Calculations on the gas-phase reaction MoOCl4 + NH3 → MoOCl3(NH2) + HCl with transition-state theory on CCSD(T)//ωB97M-V (remark: not checked against measurements; the barrier from the reactants' complex may be much higher) yield a log10 of the rate per molecule in s⁻¹ under 100 Pa of the co-reactant (200 °C) of -4.6, a log10 of the rate per molecule in s⁻¹ under 100 Pa of the co-reactant (300 °C) of -3.4 and a log10 of the rate per molecule in s⁻¹ under 100 Pa of the co-reactant (400 °C) of -2.5. Calculations on the reaction VOBr⁺(g) → VBr⁺(g) + O(g) with ωB97M-V//ωB97X-D3(BJ) (remark: not checked against measurements; unsure, as CCSD(T) disagrees) yield a dissociation energy at 0 K of 4.83 eV. With r2SCAN+rVV10, we obtain for the band of the scissor of NH2 bonded to Si (3 modes per cell) at the reacting site before the step N-H* + Hf(NEtMe)4 → N-Hf(NEtMe)3* + HNEtMe on (101) facet of SiO2 (α-cristobalite) terminated by NH2 at an areal density of 4.9 nm⁻² (lateral cell size 1.6 nm²) (remark: such values missed their lab check in r2SCAN+rVV10; one of several forms of this termination) a harmonic wavenumber of the band's lowest mode of 1562 cm-1 and a harmonic wavenumber of the band's highest mode of 1597 cm-1. With hybrid DFT (HSE06), we obtain for the (H_{i} + Si_{C}) complex in 4H-carborundum (4H polytype, charge 0, spin 1/2, on the hexagonal site of C, about Cs symmetry, nucleus: C with 4 Si at 1.87 to 1.90 Å, 4.78 Å from the atom with the most spin) (remark: this charge is never the stable one) a principal ¹³C hyperfine value (smallest in size) of 16.0 MHz, a principal ¹³C hyperfine value (middle in size) of 16.2 MHz, a principal ¹³C hyperfine value (largest in size) of 25.1 MHz and a core-polarization part of the isotropic ¹³C hyperfine coupling of -2.59 MHz. With ωB97M-V/C-PCM//B3LYP-D4, we obtain for Si–O bond cleavage in the titanium silicate cluster model Si(OH)3–OTi(OH)3 by F⁻ in aqueous solution (3 additional explicit water molecules, 1 M etchant, associative mechanism) (remark: this method missed its lab check; includes the metal's uptake of water; the metal may hold too few waters; forms with a further bridge, which can be much lower, were left out) a Gibbs energy of the reactant complex relative to the separated reactants (25 °C) of -14.1 kJ/mol, a Gibbs energy of the first transition state relative to the separated reactants (Si-F forms, 25 °C) of 25.0 kJ/mol, a Gibbs energy of the intermediate relative to the separated reactants (adduct, 25 °C) of -7.4 kJ/mol, a Gibbs energy of the second transition state relative to the separated reactants (Si-O breaks, 25 °C) of 28.1 kJ/mol and a Gibbs energy of the product complex relative to the separated reactants (25 °C) of 0.2 kJ/mol. With HSE06 ΔSCF on r2SCAN+rVV10 geometries, we obtain for a surface Hf atom (bonded to 6 O, and to O of the adsorbate; 1.8 Å below the adsorbate-free surface's top heavy atom; one of 2 alike) beside reacted BuPO3H2 (split into C4H10O3P (on Hf) and H (on O)) on hydroxylated monoclinic HfO2(-111), with 2.3 terminal OH and 2.3 bridging OH per nm² (coverage 0.76 per nm²) (remark: its lab check passed, but had no case like this; other products may be lower; less sure for a transition metal in a compound) a core-level Hf 4f7/2 binding-energy shift (relative to the substrate's own line) of 0.13 eV. With r2SCAN-D4/SMD//B3LYP-D4 with no outer waters, we obtain for the aqueous conversion of [Ag(C3H2O4)(H2O)2]⁻ (roughly seesaw, singlet, ligand bound by 2 carboxyl O) to [Ag(C3H2O4)(H2O)]⁻ (trigonal planar, singlet, ligand bound by 2 carboxyl O) (balanced by liquid water; ligand, in any protonation state: malonate) (remark: not checked against measurements) a standard Gibbs energy change at 25 °C of 0.3 kJ/mol. With DFT (r2SCAN), we obtain for Ti in P63/mmc (in tension along [2-1-10], other stresses relaxed) (remark: this method missed its lab check; in r2SCAN the structure is unstable, or nearly so, even before it's strained; sensitive to the electronic smearing; earlier instabilities weren't tested) an ideal tensile strength (first peak of the true stress) of 5.09 GPa and a ratio of the ideal strength to the Young's modulus of 0.036.